Crystal	Case	Theory	Remark	Log10 of the net rate per site in s⁻¹, ignoring competing reactions (150 °C)	Log10 of the net rate per site in s⁻¹, ignoring competing reactions (250 °C)	Log10 of the net rate per site in s⁻¹, ignoring competing reactions (350 °C)	Log10 of the net rate per site in s⁻¹, ignoring competing reactions (450 °C)
amorphous HfO2 with 6.7 OH per nm²	reaction C6H6O3P* + H* → PhPO3H2 at a full inhibitor layer of phenylphosphonic acid (bound by PhPO3H2 + OH* → PC6H5O3* + H* + H2O; 3.3 per nm²), 1.19 nm² cell	transition-state theory on rev-vdW-DF2//r²SCAN+rVV10	r2SCAN+rVV10 missed its lab check on layers' densities and losses; no saddle was found; one patch of a glass that a learned potential made; the loss may only thin the layer; with estimated vibrations	-25.3	-16.9	-11.3	-7.3